Computed values

YMgRh2Ge2 (space group P-3m1) / LDA / V/N: 16.7 Å^3/atom
Co2SnGe2 (space group P-3m1), lattice parameters set to Co2GaGe2 values / r2SCAN / basal-plane ρe-ph at 300 K: 29.09 micro-ohm cm / phonon-limited resistivity along the c axis at 300 K: 36.99 micro-ohm cm / EPC constant λ: 0.281 / electron mean free path at 300 K: 8.395 nm